crystal; symmetry; case; functional; remark; energy of substitution [eV]
Sc4Al3N7; #12; Cd replacing Al (site 1 of 2), 1 of 9 replaced; rVV10; doubtful: it includes the strain energy of another functional's geometry; 5.04
BaPd2P; #141; Ag replacing Pd, 1 of 16 replaced; PBEsol; -; 0.69
In5GaN6; #3; Al replacing In (site 2 of 3), 1 of 10 replaced; vdW-DF; doubtful: it includes the strain energy of another functional's geometry; -2.73
ordered Mg0.5Zn0.5O; #21; Al replacing Zn (site 2 of 2), 1 of 12 replaced; WC; doubtful: it includes the strain energy of another functional's geometry; -2.37
In3Ga3AlP7; #160; Zn replacing In (site 3 of 3), 1 of 9 replaced; MACE-MPA-0 (machine-learned potential); -; -0.22
ScPd9Ag2; #123; Cd replacing Ag, 1 of 8 replaced; HSE06; doubtful: it includes the strain energy of another functional's geometry; -1.28
In4Ga3P7; #160; Ge replacing P (site 7 of 7), 1 of 21 replaced; PET-OMat-S (machine-learned potential); -; 1.41
Sc4Ru2GaSn; R-3m; Pb substituting for Sn, 1 in 4; MACE-MPA-0 (machine-learned potential); -; 0.78
CaGe2O5; #2; Cr replacing Ca, 1 of 4 replaced; r2SCAN+rVV10; -; 4.31
HfTi2Te6; -; vanadium replacing Ti in a sheet, 1 of 8 replaced; HSE06; doubtful; 0.56
gamma-Nb5Si3; -; Rh replacing Nb (8-fold site), 1 of 20 replaced; r2SCAN+SOC; -; 0.44
Ta3Ru4Al; #166; Mn replacing Ta (8-fold site), 1 of 12 replaced; r2SCAN+rVV10; -; -1.04
Y3NiIn2Ga3; #157; Cd replacing Ga, 1 of 9 replaced; HSE06; -; 0.38
BeZn3S4; #215; Cd replacing Zn, 1 of 12 replaced; HSE06; doubtful: it includes the strain energy of another functional's geometry; 0.59
γ-Ba4Ta2O9; #176; In replacing Ta, 1 of 4 replaced; r2SCAN; -; 9.97
ordered Zr0.75Ti0.25S2; -; As replacing S (next to 1 Ti and 2 Zr) in a sheet, 1 of 24 replaced; HSE06; doubtful: it includes the strain energy of another functional's geometry; 2.94
Rh; -; substitutional Pb, 1 of 27 replaced; PET-OMat-S (machine-learned potential); -; 1.10
perovskite RbCaH3; -; Ag replacing Ca, 1 of 8 replaced; LAK; doubtful: it includes the strain energy of another functional's geometry; 4.11
HfZr2Ta3N6; P3m1; Na substituting for Ta (site 1 of 3), 1 in 12; PET-OMAD-S (machine-learned potential); -; 2.53
Y5Te; #123; P replacing Te, 1 of 4 replaced; PBEsol; -; 0.16
TaAs; #109; Nb replacing Ta, 1 of 18 replaced; HSE06; -; -0.30
Pt3In; #12; Sn replacing In, 1 of 8 replaced; PBEsol; -; 0.08
Au2Cu; I4/mmm; Ag substituting for Au, 1 in 18; r2SCAN+SOC; doubtful: it includes the strain energy of another functional's geometry; 0.03
Sn2AsTe; #166; P replacing Te, 1 of 7 replaced; PBEsol; -; 0.71